r2SCAN+rVV10 gives Hf(NMe2)4 adsorbed on GaN(10-10), with one F on each top Ga and one H on each top N (not dissociated, surface concentration 1.01E14 cm-2) (remark: at best metastable, as a reacted form is lower in r2SCAN+rVV10) a d_min(Hf_ads-F_surf) of 2.19 Å, a d_min(N_ads-Ga_surf) of 2.11 Å, a shortest H···N hydrogen-bond distance (surface N-H donor) of 1.96 Å, a maximum adsorption-induced Hf–N bond length change of 0.282 Å, a maximum adsorption-induced C–N bond length change of 0.033 Å and a maximum adsorption-induced C–H bond length change of -0.013 Å.